Calculated properties

r2SCAN ΔSCF on r2SCAN+rVV10 geometries gives a surface O atom (bonded to H and Si, and to In of the adsorbate; level with the adsorbate-free surface's top heavy atom) beside the adsorbed product of the step O-InMe2* + H2O → O-InMe(OH)* + CH4 (earlier: InMe3 binds at O-H and loses Me as CH4) on α-cristobalite SiO2(101) with 4.9 single silanols per nm² (coverage 0.61 per nm²) (remark: its lab check passed, but had no case like this; the product may have lower forms) an O 1s core-electron binding energy (CEBE) from the adsorbate-free substrate's vacuum level on a scale anchored to one measured line of 539.49 eV, an O 1s chemical shift referenced to the substrate's own O 1s line of 1.51 eV, an O 1s initial-state shift vs. the substrate line of 1.34 eV and a final-state component of the O 1s CLS (referenced to the substrate line) of 0.17 eV.

HSE06 on r2SCAN geometries gives an O atom (bonded to 1 Ga and 2 Zn at 1.77 to 1.90 Å) in amorphous InGaZnO4 of low density (4.75 g/cm³) (defect-free, quenched sample 3) (remark: such values missed their lab check; a learned potential made the glass) a ¹⁷O C_Q of 4.93 MHz.